monoclinic ZrO$_2$, nitrogen in an interstitial position (N$_\text{i}$), charge 0, spin 1/2, about C1 symmetry, nucleus: O with 4 Zr at 2.17 to 2.29 Å, 2.77 Å from the atom with the most spin / DFT-HSE06 (remark: this charge is never the stable one) / isotropic ¹⁷O hyperfine coupling a: -14.1 MHz / axial ¹⁷O hyperfine coupling b (A∥ = a + 2b): -4.74 MHz / quadrupole coupling eQVzz/h of ¹⁷O: -0.80 MHz / field-gradient asymmetry η: 0.41 / net spin on the atom (in its Voronoi cell): 0.029 electrons / net s spin on the atom (in its PAW sphere): 0.002 electrons
Al on Ta's site in a stack of amorphous Al2O3 between TaN(001) electrodes with 4.8 more O per nm², in the electrode's outer plane at interface 1, at a site bonded to 5 N + 1 O, 8.0×10¹³ per cm² / DFT-r2SCAN (remark: one site in one model; only its sign was checked against measurements) / shift of the electron barrier (positive if the effective work function rises): -0.04 eV
bare W(110) as against amorphous HfO$_2$ with 6.7 × 10¹⁴ OH/cm², initial uptake of tetrakis(dimethylamido)hafnium after the inhibitor trimethoxy(phenyl)silane (100 Pa; a layer with a one-molecule gap in each cell wherever it stays), partial pressure of the precursor: 10 Pa / transition-state theory on r2SCAN+rVV10 (no better than guessing on published processes) (remark: this method missed its lab check on sticking probabilities; first steps on ideal surfaces, not a film's selectivity; one patch of a glass that a learned potential made; this approach missed its lab check on selectivity; uptake on HfO2 is rough; uptake on W(110) may be too high) / log10 of the uptake rate on W(110) over that on HfO2 (350 °C): 9.5
IrCp(CO) adsorbed on Ir(111) / rev-vdW-DF2 (remark: this method missed its lab check) / formation energy (against Ir(s), CH4(g), H2O(g) and H2(g)): 5.86 eV
Mo(110) (clean surface), reaction [C5HF6O2]* + Mo(CO)6 → [C5HF6O2]Mo(CO)5* + CO at a full inhibitor layer of hexafluoroacetylacetone (enol) (bound by Hhfac → C5HO2F6* + ½ H2; 2.6 per nm²), A = 1.54 nm² per cell / rev-vdW-DF2//r2SCAN+rVV10 (remark: not checked against measurements) / reaction energy (from the separated reactants to the adsorbed products): 2.81 eV / reaction energy (from the separated reactants to the separated products): 2.82 eV
Cu [Fm-3m, #225], freestanding 1.24 nm (111) film, 6 atomic layers thick, top surface covered by an ordered hydrogen overlayer at 9 atoms nm⁻², T = 300 K, current ∥ [10-1] / DFT-r2SCAN (remark: not checked against measurements) / ballistic conductance per width: 13.4 G₀/nm / ballistic conductance per cross-sectional area: 0.836 ×10¹⁵ S/m² / ratio to the bulk's ballistic conductance per area: 0.712 / ratio to the bulk's conductivity (at the same constant relaxation time): 0.501 / ratio to the clean film's ballistic conductance (along the same crystal direction): 0.693
cubic Y2O3 [Ia-3], Cl on O's site / DFT-HSE06 (remark: a lower state may be missing; a further charge may be stable; this method missed its lab check) / highest stable charge: 1 e
amorphous Si3N4 with 4.3 NH2 and 4.3 NH per nm², reaction NH2* + AcOH → OAc* + NH3 (AcOH = acetic acid), 1.16 nm² cell, gas at 10 Pa / transition-state theory on ωB97M-V//r2SCAN+rVV10 (remark: r2SCAN+rVV10 missed its lab check on sticking probabilities; an unconfirmed saddle; its edge-sharing tetrahedra may be unusually reactive; one patch of a glass that a learned potential made; the slab has a lower form; with estimated vibrations) / log10 of the net rate per site in s⁻¹, ignoring competing reactions (150 °C): 0.3 / log10 of the net rate per site in s⁻¹, ignoring competing reactions (250 °C): 0.1 / log10 of the net rate per site in s⁻¹, ignoring competing reactions (350 °C): 0.0 / log10 of the net rate per site in s⁻¹, ignoring competing reactions (450 °C): -0.1
CCH$_2$CH$_2$CO + O → CCHCH$_2$CO + OH reaction with all species adsorbed on Ru(0001) / harmonic transition-state theory on r2SCAN+rVV10//rev-vdW-DF2 (remark: the same calculation in rev-vdW-DF2 missed its lab check on barriers) / log10 of the forward rate constant in s⁻¹ (200 °C, per site at unit coverages): -3.6 / log10 of the forward rate constant in s⁻¹ (300 °C, per site at unit coverages): -0.8 / log10 of the forward rate constant in s⁻¹ (400 °C, per site at unit coverages): 1.2 / log10 of the backward rate constant in s⁻¹ (300 °C, per site at unit coverages): 4.8
SiC [P63mc], 4H polytype, in tension along [2-1-10], other stresses relaxed / RPBE / true tensile stress (at 15% tensile strain): 44.4 GPa / true tensile stress (at 17.5% tensile strain): 47.9 GPa / true tensile stress (at 20% tensile strain): 50.4 GPa / true tensile stress (at 22.5% tensile strain): 52.2 GPa / true tensile stress (at 25% tensile strain): 53.1 GPa / true tensile stress (at 27.5% tensile strain): 53.5 GPa
H-saturated Si(100)-2×1 (two H per dimer, one on each Si), reaction Si-H* + AlMe2Cl → Si-AlMeCl* + CH4 (ligand exchange on a hydrogen-ended surface), in-plane supercell area of 1.18 nm² / transition-state theory on HSE06-D3(BJ)//r2SCAN+rVV10 with a CCSD(T) cluster correction (remark: not checked against measurements) / log10 of the rate of crossing the barrier in s⁻¹ (from the gas at 1 Torr, per free site, 100 °C): -10.9 / log10 of the rate of crossing the barrier in s⁻¹ (from the gas at 1 Torr, per free site, 200 °C): -8.5 / log10 of the rate of crossing the barrier in s⁻¹ (from the gas at 1 Torr, per free site, 300 °C): -6.9 / log10 of the rate of crossing the barrier in s⁻¹ (from the gas at 1 Torr, per free site, 400 °C): -5.8 / log10 of the rate constant of crossing the barrier in s⁻¹ (from the adsorbed state, 100 °C): -7.2 / log10 of the rate constant of crossing the barrier in s⁻¹ (from the adsorbed state, 200 °C): -3.1
gas-phase electron-impact dissociative ionization e + SnBr$_3$I → SnBr$_2$I⁺ + Br + 2e / r2SCAN-D4//ωB97X-D3(BJ) (remark: not checked against measurements) / thermochemical threshold energy at 0 K: 10.98 eV
bare alpha-Al$_2$O$_3$ (0001), F atom (in F4Mo; bonded to Mo; one of 3 alike) of reacted MoF6 (split into F4Mo (on Al and O) and 2 × F (on Al)), surface concentration Γ = 0.73 nm⁻² / HSE06 ΔSCF on r2SCAN+rVV10 geometries (remark: not checked against measurements; other products may be lower; less sure, as electrons probably drifted into a level that the hole pulls down) / core-level F 1s binding-energy shift (relative to F bonded to Mo in gaseous MoF6): -3.05 eV
excess Na atom dissolved in OSG (SiCOH) with 1 methyl : 3 Si, charge state +1, averaged over cells / DFT-r2SCAN (remark: the glass is a bond-switching model) / Bader charge of Na (at the transition state of migration): 0.93 e / net spin moment (at the transition state of migration): 0 μB / distance from Na to its nearest atom (at the transition state of migration): 2.38 Å / strain energy of the glass (at the transition state of migration): 0.40 eV
Al3Nb [I4/mmm], Ni on Al's site, the 4d Al site, D022 structure / DFT-PBEsol (remark: not checked against measurements) / formation energy relative to that of Ni's most stable site (extreme Al-rich limit, where a native defect costs no energy): 1.72 eV / formation energy relative to that of Ni's most stable site (extreme Nb-rich limit, where a native defect costs no energy): 0.00 eV / formation energy relative to that of Ni's most stable site (chemical potentials midway between their two extremes): 0.00 eV
ZnS [F-43m, #216], cleavage along the (110) plane, cleavage across an interplanar gap of 1.91 Å, exposing Zn and S atoms on each side / DFT-r2SCAN (remark: on a k-mesh that may miss the band edges) / calculated band gap (at a rigid opening of 1.05 Å): 2.29 eV / calculated band gap (at a rigid opening of 1.4 Å): 2.17 eV / calculated band gap (at a rigid opening of 1.9 Å): 2.08 eV / calculated band gap (at a rigid opening of 2.6 Å): 2.04 eV / calculated band gap (at a rigid opening of 3.6 Å): 2.08 eV